DFT results

crystal	symmetry	case	method	result	measured
SiSn	Imm2, #44	(100) slab, film thickness: 6.3 Å, termination: H	DFT (r2SCAN)	surface energy relative to the bulk and H2 molecules 0.222 J/m²	-
rock salt titanium nitride	Fm$\bar{3}$m, #225	-	DFT-PBEsol	density of states within about 0.4 eV of the Fermi level 0.396 states/eV per atom; shear modulus (Hill average) 188.6 GPa; Young's modulus (Hill average) 468.1 GPa; elastic constant C11 609.4 GPa; elastic constant C12 147.7 GPa; elastic constant C44 164.7 GPa	shear modulus = 173 GPa (Brillouin scattering), Young's modulus = 350 GPa, C11 = 625 GPa (cubic), C12 = 165 GPa (cubic), C44 = 170 GPa (cubic)
La3Te2S	I4/mmm	-	r2SCAN+D3(BJ)-ATM	volume 31.1 Å³/atom	-
ZnSiO3	C2/m	(100) surface, 5.9 Å film	HSE06@PBE	theoretical smallest direct gap 4.898 eV	-
Ga$_{3}$Al$_{2}$P$_{4}$As	Imm2, #44	(100) slab, 5.9 Å thick	DFT-PBE	surface energy 0.81 J/m2	-
rock salt lithium bromide	-	-	HSE06@PBE	theoretical smallest direct gap 6.291 eV	band gap = 7.95 eV (NaCl structure)
BiSb$_{3}$S$_{6}$	Cm, #8	-	rev-vdW-DF2	mean electron mass 0.24 m_e	-
Ag2CO3	P21/m	(001) surface, 15.0 Å film	DFT-PBE	theoretical band gap 0.79 eV	bulk Ag2CO3 (monoclinic, P21/m): band gap = 2.5 eV